First-principles data

crystal; space group; case; functional; remark; highest Γ-point phonon frequency [1/cm]
InGa4As3Sb2; R3m; -; r²SCAN; without LO-TO splitting; 259
Ba2SrPbPt2O6; Cm; biaxial ε_∥ = +1.6%, (010) plane; GGA-PBEsol; without LO-TO splitting; 622
indium aluminum gallium sulfide In2AlGaS4; Cm; -; r²SCAN; without LO-TO splitting; 466
titanium ruthenium germanide TiRu2Ge; P4/mmm; -; GAM; without LO-TO splitting; 284
Sr2CN2F2; P-3m1; -; optB88-vdW; without LO-TO splitting; 2071
Cd2GeS4; I-4; at the lattice parameters of Cd2GeSe4; r²SCAN; without LO-TO splitting; 349
sodium lanthanum vanadium oxide NaLaVO4; P4/nmm; -1.5% [001] uniaxial strain; GGA-PBEsol; "not the ground state; without LO-TO splitting"; 890
mercury cadmium selenide HgCdSe2; Cm; at the lattice parameters of HgCdS2; r²SCAN; without LO-TO splitting; 236